When N at the (310)[001] Σ5 STGB of bcc W (solute in interstitial positions, 6.3 per nm² of boundary area) is calculated with r²SCAN (remark: the solute changed the boundary's structure), the closest N-W approach is 1.97 Å, the Bader charge of the N solute is -1.54 e and the extra boundary-normal displacement of the grains compared with the clean boundary (positive = expansion) is 0.27 Å.